Calculated properties

PBEsol gives Sc2Si3(1 0 0) surface [Fdd2] (9.0 Å film) a workfunction of 3.60 eV.
SG4 gives the (0001) surface of CaMg3Cu3 [P63/m] (6.3 Å film) a workfunction of 3.56 eV.
r2SCAN gives the (100) surface of TiW8 [I4/mmm] (9.5 Å film) a workfunction of 4.29 eV.
PBEsol predicts that the (1 0 0) surface of praseodymium chromate(V) [I41/amd] (7.2 Å film) has a workfunction of 4.55 eV.
PBEsol gives IrUSi3(1 0 0) surface [I4mm] (4.1 Å film) a workfunction of 4.52 eV.
r2SCAN predicts that Al3Cu2CoZrHf2(0 1 0) surface [Amm2] (16.7 Å film) has a workfunction of 3.53 eV.
r2SCAN predicts that Sn2NiPd(11-20) surface [P-3m1] (8.0 Å film) has a workfunction of 4.51 eV.
v2-sregTM gives Ag4Zr(1 1 0) surface [I4/m] (4.6 Å film) a workfunction of 4.39 eV.
r2SCAN+D3(BJ) predicts that a freestanding sheet of SnVS2Se2 [Pm] (2 layers) (remark: doubtful) has a workfunction of 5.99 eV.
LDA gives the (11-20) surface of Zr4RuAlC2 [P-6m2] (6.5 Å film) a workfunction of 2.90 eV.
r2SCAN gives tetragonal cesium superoxide(0 0 1) surface [I4/mmm] (10.7 Å film) a workfunction of 4.37 eV.
r2SCAN gives CuNi(10-11) surface [R-3m] (4.3 Å film) a workfunction of 4.65 eV.